First-principles data

We ran PBE+D3(BJ) on a nanosheet of orthorhombic Bi2PCl2I [Pmn21] (1 layer) and found that its ionization energy is 5.1 eV.
We ran PBE+D4 on a (110) slab of cubic SrH2 (strontium hydride) [Fm-3m] (10.4 Å film) and found that its ionization energy is 3.2 eV.
We ran WC on a nanosheet of alpha-lead(II) oxide [P4/nmm] (1 layer) and found that its ionization energy is 4.3 eV.
We ran PBE+D3 on a nanosheet of hexagonal PbHgSeTe [P63mc] (2 layers) (remark: doubtful) and found that its ionization energy is 5.5 eV.